DFT results

1. zinc-blende InAs (F-43m), -1% biaxial strain in the (001) plane: PBEsol0 calculated lowest direct bandgap 0.345 eV [measured: unstrained InAs (zincblende, F-43m): band gap = 0.35 eV (300 K)]
2. Al4PN3 (P-43m): r²SCAN+D3(BJ) (remark: doubtful: the gap is so narrow that the bands may be crossed or inverted) calculated lowest direct bandgap 0.210 eV